Calculated properties

We ran HSE06 hybrid DFT on Ni replacing Hf in hafnium orthosilicate in I41/amd (charge 0, spin 1, about C1 symmetry, nucleus: Ni with 6 O at 2.02 to 2.21 Å, part of the defect and with the most spin) (remark: transition-metal guests' couplings missed their lab check; much of the isotropic part may be the PAW potential's error; the orbital term is left out, and may be large) and found that its ⁶¹Ni isotropic hyperfine coupling constant a_iso is 73.0 MHz.